{"compound": "TiGaCl6", "space_group": "R3", "method": "DFT-LDA", "highest spin moment of any atom [μB]": 0.599}
{"compound": "PbGe2C (11-20)", "space_group": "P-6m2", "system": "film thickness 7.9 Å", "method": "PET-MAD-S 1.6 (machine-learned potential)", "specific surface energy [J/m²]": 0.75}
{"compound": "InSb (110)", "system": "film thickness 11.6 Å", "method": "HSE06 hybrid DFT", "ionization potential (IP) [eV]": 4.88, "lab value": "ionisation energy = 4.77 eV (single crystal, (110) face, 300 K, p-type, 5e14 cm-3, photoelectric emission)"}
{"compound": "SrCaRu2O6", "space_group": "I-42m", "method": "r2SCAN meta-GGA", "electronic density of states near the Fermi level (within about 0.4 eV) [states/eV per atom]": 0.291, "degree of spin polarisation around EF [%]": -81.26, "highest spin moment of any atom [μB]": 1.110}
{"compound": "GeSi3 (11-20)", "space_group": "R3m", "system": "d_slab = 5.8 Å, hydrogen termination", "method": "HSE06@PBE", "electron affinity χ [eV]": 3.02}
{"compound": "wurtzite MgTe", "method": "PBE+D3(BJ)", "calculated minimum vertical band gap [eV]": 2.387, "lab value": "band gap = 3.49 eV (β, wurtzite, direct)"}
{"compound": "GaAl6P7", "space_group": "Cm", "system": "Cd on the Al site (CdAl) (site 3 of 6), 1 in every 18 substituted", "method": "PET-OMat-S+D3(BJ) (machine-learned potential)", "substitution energy E_sub [eV]": 1.65}
{"compound": "Ga5P4As (010)", "space_group": "Cm", "system": "film thickness 5.9 Å", "method": "DFT (PBE)", "calculated energy band gap [eV]": 0.48, "lab value": "bulk GaP0.8As0.2 (alloy, F-43m): band gap = 2.06 eV (polycrystal, indirect, photovoltaic and luminescence)"}
{"compound": "InGa4AlN6", "space_group": "Cm", "method": "r2SCAN meta-GGA", "lattice parameter a [Å]": 5.595, "b-axis lattice constant [Å]": 9.685, "lattice parameter c [Å]": 5.239, "crystallographic density Dx [g/cm3]": 5.905, "average nearest-neighbor distance [Å]": 1.935, "interaxial angle β in the conventional cell [degrees]": 90.06}
{"compound": "GaAl2P3 (010)", "space_group": "Imm2", "system": "film thickness 17.4 Å", "method": "DFT (PBEsol)", "average nearest-neighbor distance [Å]": 2.351, "slab thickness between the outermost nuclei [Å]": 15.86, "minimum interatomic distance [Å]": 2.321}
{"compound": "PtNiTe2", "space_group": "R3m", "system": "(11-20) surface, 5.8 Å film", "method": "DFT-LDA", "workfunction [eV]": 4.96}
{"compound": "TiTaNbC3", "space_group": "I4mm", "system": "(110) surface, 8.9 Å film", "method": "DFT-LDA", "remark": "doubtful: it includes the strain energy of another functional's geometry", "specific surface energy [J/m²]": 2.00}
{"compound": "NaCl", "system": "film with its surfaces parallel to the (110) planes, about 8 Å thick, with potassium in place of the outermost sodium", "method": "HSE06@PBE", "electron affinity χ [eV]": 1.03}
{"compound": "MgZn (001)", "space_group": "C2/m", "system": "film thickness 9.2 Å", "method": "DFT (PBE)", "average nearest-neighbor distance [Å]": 2.758, "slab thickness between the outermost nuclei [Å]": 7.529, "minimum interatomic distance [Å]": 2.655}
{"compound": "Pd4TeSe3S4", "space_group": "P1", "method": "DFT (PBEsol)", "mixing enthalpy with respect to Pca21 PdSeS and Pca21 PdTeS [meV atom⁻¹]": 5.350}
{"compound": "Cd4Te3Se", "space_group": "R3m", "system": "neutral Cd monovacancy (VCd) (site 2 of 2), biaxially strained by -3% in the (111) plane, cell of 32 atoms", "method": "DFT-LDA", "mean radial displacement of the defect's first coordination shell (positive outward) [Å]": -0.384, "largest displacement of a host atom [Å]": 0.467}